DFT (PBE) gives a germanium-on-phosphorus substitution (next to 1 In and 3 Tl) in thallium indium phosphide (TlInP2) [Cm, no. 8] (biaxially strained by -2% in the (11-20) plane ({110} in cubic notation), 25% replaced by germanium) a calculated E_gap (HOMO-LUMO) of 0.000 eV.

PBE0 gives Ta substituting for Sn (site 2 of 4) in Sn4S5Se3 [P3m1] (25% Ta) (remark: doubtful: the step to a band edge, which was taken from another method's bands, may not hold here) a calculated E_gap (HOMO-LUMO) of 0.000 eV.